Formula  Symmetry  System  Functional  Remark  Result
Zn-Pr-Bi compound Zn3PrBi2  P-3m1  -  SOGGA  -  near-Fermi-level density of states (DOS, window half-width ≈ 0.2 eV) 1.583 states/eV per atom; spin polarization P close to the Fermi level 78.86 %; largest atomic spin magnetic moment 2.102 Bohr magnetons
Pd-Pt-In compound Pd2Pt6In  Imm2  +2.25% biaxial strain in the (100) plane, other dimensions held  r2SCAN meta-GGA  -  near-Fermi-level density of states (DOS, window half-width ≈ 0.2 eV) 1.025 states/eV per atom; strain-induced change in total energy 21.93 meV atom⁻¹; average in-plane stress (tensile positive) 9.326 GPa
Ir-Au compound Ir3Au5  P4/mmm  -  vdW-DF-C09  -  near-Fermi-level density of states (DOS, window half-width ≈ 0.2 eV) 1.264 states/eV per atom
calcium tantalum oxide Ca2TaO3  Immm  at 16 GPa  r2SCAN meta-GGA  -  near-Fermi-level density of states (DOS, window half-width ≈ 0.2 eV) 0.344 states/eV per atom
Zr6InBi  Pm-3  -  r2SCAN+rVV10  -  near-Fermi-level density of states (DOS, window half-width ≈ 0.2 eV) 1.276 states/eV per atom
Ca-Pt-Al-Sn compound CaPt2AlSn  P4/nmm  -  GGA-PBEsol  -  near-Fermi-level density of states (DOS, window half-width ≈ 0.2 eV) 0.554 states/eV per atom; elastic stiffness coefficient c11 113.5 GPa; elastic stiffness coefficient c12 85.76 GPa; elastic stiffness coefficient c13 107.6 GPa; elastic stiffness coefficient c33 168.0 GPa; elastic stiffness coefficient c44 36.75 GPa
Co-Ni-Fe compound CoNi3Fe4  R3m  -  r2SCAN meta-GGA  -  near-Fermi-level density of states (DOS, window half-width ≈ 0.2 eV) 0.864 states/eV per atom; spin polarization P close to the Fermi level -68.84 %; largest atomic spin magnetic moment 2.914 Bohr magnetons
Ag3AuZn  C2/c  -  GGA-PBEsol  -  near-Fermi-level density of states (DOS, window half-width ≈ 0.2 eV) 0.290 states/eV per atom
Nb-Sn compound Nb2Sn  P63/mmc  -  LDA (VWN)  -  near-Fermi-level density of states (DOS, window half-width ≈ 0.2 eV) 0.969 states/eV per atom
Ni5GaP  P4/mmm  -  DFT-LDA  -  near-Fermi-level density of states (DOS, window half-width ≈ 0.2 eV) 0.169 states/eV per atom
Y6Sc2CN  P4/mmm  -  HSE06 hybrid DFT  -  near-Fermi-level density of states (DOS, window half-width ≈ 0.2 eV) 0.901 states/eV per atom
Zn2InSb2  Fmm2  -  WC  -  near-Fermi-level density of states (DOS, window half-width ≈ 0.2 eV) 0.325 states/eV per atom
Au2InBi  P4/mmm  -2.25% uniaxial strain along [100]  r2SCAN meta-GGA  -  near-Fermi-level density of states (DOS, window half-width ≈ 0.2 eV) 0.419 states/eV per atom; strain-induced change in total energy 0.248 meV atom⁻¹; uniaxial normal stress (compression negative) 0.035 GPa
nickel selenide Ni2Se3  R-3  on the lattice of V2Se3  GGA-PBEsol  doubtful  near-Fermi-level density of states (DOS, window half-width ≈ 0.2 eV) 0.732 states/eV per atom
lithium zirconium titanium germanide LiZr4TiGe4  P4/m  -  GGA-PBEsol  -  near-Fermi-level density of states (DOS, window half-width ≈ 0.2 eV) 0.505 states/eV per atom; GH 84.50 GPa; E_VRH 206.1 GPa; elastic stiffness coefficient c11 214.1 GPa; elastic stiffness coefficient c12 56.56 GPa; elastic stiffness coefficient c13 88.12 GPa
Cu7Ag2  P-31m  +1.5% shear strain between [0001] and [1-100]  r2SCAN+SOC  doubtful  near-Fermi-level density of states (DOS, window half-width ≈ 0.2 eV) 0.252 states/eV per atom
Ti2CrZn  P4/mmm  -  r2SCAN meta-GGA  -  near-Fermi-level density of states (DOS, window half-width ≈ 0.2 eV) 0.910 states/eV per atom; Fermi velocity averaged over the Fermi surface 2.820 10⁵ m/s
Y-Cu-Al-Ga compound YCu2AlGa  I4mm  -  GGA-PBEsol  -  near-Fermi-level density of states (DOS, window half-width ≈ 0.2 eV) 0.518 states/eV per atom
barium nickel palladium antimonide Ba2Ni2Pd2Sb3  I-4m2  -  MS2  -  near-Fermi-level density of states (DOS, window half-width ≈ 0.2 eV) 0.556 states/eV per atom
Pt-Ag compound Pt8Ag  I4/mmm  -  DFT-LDA  -  near-Fermi-level density of states (DOS, window half-width ≈ 0.2 eV) 1.166 states/eV per atom
Ca-Cu-Ga compound CaCu6Ga2  P4/mmm  -  WC  -  near-Fermi-level density of states (DOS, window half-width ≈ 0.2 eV) 0.361 states/eV per atom
Co-Zn compound CoZn  Pmmn  -  HSE06 hybrid DFT  doubtful: it relaxed to a cell whose proportions differ from the given one's by over 8%  near-Fermi-level density of states (DOS, window half-width ≈ 0.2 eV) 0.326 states/eV per atom; spin polarization P close to the Fermi level -35.22 %; largest atomic spin magnetic moment 1.814 Bohr magnetons
tantalum phosphide TaP2  P6/mmm  -  GGA-PBEsol  -  near-Fermi-level density of states (DOS, window half-width ≈ 0.2 eV) 0.622 states/eV per atom; Fermi velocity averaged over the Fermi surface 7.085 10⁵ m/s
Zr-V compound Zr8V  I4/mmm  +3% biaxial strain in the (001) plane, other dimensions held  GGA-PBEsol  -  near-Fermi-level density of states (DOS, window half-width ≈ 0.2 eV) 1.568 states/eV per atom; average in-plane stress (tensile positive) 5.757 GPa